Computed values

Calculations on NiRhSb2Sr (space group P4/nmm) with r²SCAN yield a shortest Ni–Sb bond length of 2.55 Å, a shortest Rh–Sb bond length of 2.66 Å and a shortest Sr–Sb bond length of 3.41 Å.
Calculations on Rh2TaV (space group P4/mmm) with r²SCAN yield a shortest V–Rh bond length of 2.60 Å and a shortest Ta–Rh bond length of 2.82 Å.
With r²SCAN, we obtain for Cu2O7Sr2TlY (space group Pmm2) a shortest Cu–O bond length of 1.91 Å, a shortest Tl–O bond length of 2.10 Å, a shortest Y–O bond length of 2.39 Å and a shortest Sr–O bond length of 2.51 Å.
Calculations on Br9HgMn2Rb3 (space group P-3m1) with r2SCAN+U+rVV10 yield a shortest Mn–Br bond length of 2.66 Å, a shortest Hg–Br bond length of 2.77 Å and a shortest Rb–Br bond length of 3.80 Å.
Calculations on GaPPd6Sr2 (space group R-3m) with r²SCAN yield a shortest Pd–P bond length of 2.31 Å, a shortest Pd–Ga bond length of 2.49 Å and a shortest Sr–Pd bond length of 3.29 Å.
With r2SCAN+rVV10, we obtain for FrMg4P3 (space group P4/mmm) a shortest Mg–P bond length of 2.51 Å and a shortest Fr–P bond length of 3.92 Å.
With r²SCAN, we obtain for KNa2IrN2 (space group Pnnm) a shortest Ir–N bond length of 1.78 Å, a shortest Na–N bond length of 2.38 Å and a shortest K–N bond length of 2.99 Å.
Calculations on CaCl9K3Mn2 (space group P-3m1) with r2SCAN+U+rVV10 yield a shortest Mn–Cl bond length of 2.49 Å, a shortest Ca–Cl bond length of 2.65 Å and a shortest K–Cl bond length of 3.50 Å.